Computed values

LaIr(10$\bar{1}$0) surface (P6$_3$/mmc), 15.4 Å thick film by vdW-DF-cx => calculated band gap 0.00 eV
Ca$_5$Se$_4$Te (I4/m), neutral interstitial hydrogen, 30-atom host supercell by GGA-PBEsol => M$_{tot}$ per cell 1 μB, largest local magnetic moment (spin contribution) 0.359 μB